First-principles data

beta-Si₃N₄, Mg substituting for Si (Mg(Si)), charge -1, Cs symmetry / HSE06 at r2SCAN's lattice / mean distance from Mg to 3 N neighbours (for the defect's Mg) 1.926 Å